{"formula": "(101)-oriented α-cristobalite SiO2 with a single-silanol surface concentration of 4.9 × 10¹⁴ cm⁻²", "case": "C atom (in a molecule with no bond to the surface; bonded to 3 H and C; one of 3 alike) of intact adsorbed dicobalt hexacarbonyl tert-butylacetylene, adsorbed at a surface density of 0.61 × 10¹⁴ per cm²", "xc": "PBEsol ΔSCF on r²SCAN+rVV10 geometries", "remark": "its lab check passed, but had no case like this", "C 1s core ionization energy (relative to the vacuum level of the surface with no adsorbate, calibrated using one experimental peak) [eV]": 289.83}
{"formula": "hydroxylated monoclinic HfO2(001), with 7.6 bridging OH per nm²", "case": "C atom (in C4H12HfN2; bonded to 3 H and N; one of 4 alike) of the adsorbed product of the step O-H* + O-Hf(NMe2)3* → (O)2Hf(NMe2)2* + HNMe2 (earlier: Hf(NMe2)4 binds at O-H and loses NMe2 as HNMe2), coverage 0.95 per nm²", "xc": "HSE06 ΔSCF on r²SCAN+rVV10 geometries", "remark": "its lab check passed, but had no case like this; the product may have lower forms", "C 1s core ionization energy (relative to the vacuum level of the surface with no adsorbate, calibrated using one experimental peak) [eV]": 290.60}